Calculated properties

[TM] Zr2Hf5C3N4 in Cm, no. 8, S_N center (site 3 of 4), 1 in 12: electronic density of states near the Fermi level (within about 0.4 eV) = 0.254 states/eV per atom
[WC] Ag2BeSiTe4 in I-4, no. 82 (remark: doubtful): effective mass of electrons = 0.11 mₑ
[r2SCAN+rVV10] RuUB4 in Cmmm, no. 65, (010) surface, 14.0 Å film: γ_surf = 3.26 J/m2
[r²SCAN] InAu14Pd in Amm2, no. 38, neutral Pd_Au center (site 3 of 7), 32-atom cell: avg. 1NN radial relaxation around the defect (+ outward, − inward) = -0.020 Å, maximum atomic displacement in the host lattice = 0.041 Å
[r2SCAN+D3(BJ)] Mo2Nb2S7Se in Cm, no. 8: mean separation ⟨d⟩ between niobium and its 6 closest neighbors = 2.462 Å
[GGA-PBEsol] GaCuTi4N2 in P-6m2, no. 187 (remark: without LO-TO splitting): highest Γ-point phonon frequency = 614 cm⁻¹
[r2SCAN+D4] CaO3 in Aea2: direction-averaged hole mass mh (harmonic mean) = 2.030 mₑ
[HISS] Al2InPd8 in P-1, no. 2, neutral V_Pd center (next to 1 Al, 2 In and 9 Pd), 33-atom cell: electronic density of states near the Fermi level (within about 0.4 eV) = 0.269 states/eV per atom